Computed values

At the PBE0-D3(BJ) on r2SCAN+rVV10 geometries level, the reaction Hf-O + CH3OH → Hf-OCH3 + H-O of one molecule with one Hf-O bond in amorphous HfO2 network (a single typical 2.2 Å bond between the attacked Hf (bound to 8 O) and the leaving O (bound to 3 Hf, angles to the bond 103° and 144°)) (remark: barely checked against measurements; a learned potential made the glass; other bonds change too; probably about 0.2 eV too low, to judge by coupled cluster on molecules; the search is unsure in glasses with a metal; the attacked bond doesn't fully break) shows an E(TS) − E(free molecule) − E(empty glass) of 4.24 eV.
According to rev-vdW-DF2//r2SCAN+rVV10, the reaction [C3H7O]* + Mo(CO)6 → [C3H7O]Mo(CO)5* + CO at a full inhibitor layer of isopropanol (bound by iPrOH → C3H7O* + ½ H2; 4.0 per nm²), less one molecule per cell, on clean (110) surface of tungsten (1.48 nm² of surface per supercell) (remark: not checked against measurements; the top may be a constrained point on the way into the layer) has a TS energy relative to separated reactants of 0.53 eV.
According to rev-vdW-DF2//r2SCAN+rVV10, the reaction Mo(C6H6)2 → C12H11Mo* + H* (by C-H scission) at a full inhibitor layer of bis(dimethylamino)dimethylsilane (bound by SiMe2(NMe2)2 → SiC6H17N2* + ½ H2; 2.0 per nm²), less one molecule per cell, on clean (110) surface of molybdenum (1.54 nm² of surface per supercell) (remark: not checked against measurements; a structure isn't fully relaxed; an unconfirmed saddle; its electronic state is in doubt; the inhibitors move aside, over an unknown barrier) has a TS energy relative to separated reactants of -2.61 eV and a shift of the transition-state energy by the inhibitor, inhibited less uninhibited surface, each at its best site of 0.32 eV.
At the RPBE//r2SCAN+rVV10 level, the reaction HexSH → C6H13S* + H* (by S-H scission, with the H going to the surface's N; HexSH = hexanethiol) on TiN (100), bare (1.16 nm² of surface per supercell) (remark: r2SCAN+rVV10 missed its lab check on barriers) shows a TS energy relative to separated reactants of 0.62 eV.